Simulation summary

[GGA-PBEsol] ZrTa2CN2 (space group I4mm): elastic Debye temperature = 549.8 K
[GGA-PBEsol] SrRhO₆I (space group P312, trigonal): elastic Debye temperature = 400.4 K